Fe2AlCd11 intermetallic (space group No. 8) by WC (remark: doubtful: it includes the strain energy of another functional's geometry) → energy of mixing ΔE_mix (reference states: FeAl6 and FeCd6, both in space group Cmcm) 9.842 meV/atom
FeAl5Cd intermetallic (space group No. 40) by WC (remark: doubtful: it includes the strain energy of another functional's geometry) → energy of mixing ΔE_mix (reference states: FeAl6 and FeCd6, both in space group Cmcm) 21.70 meV/atom